Simulation summary

Calculations on NbMoS<sub>4</sub> (Cmmm) with DFT-r2SCAN yield a volume of 19.4 Å³ per atom.